Computed values

With GGA-PBEsol, we obtain for a sheet of AsTeCl an E_vac − E_CBM of 4.19 eV.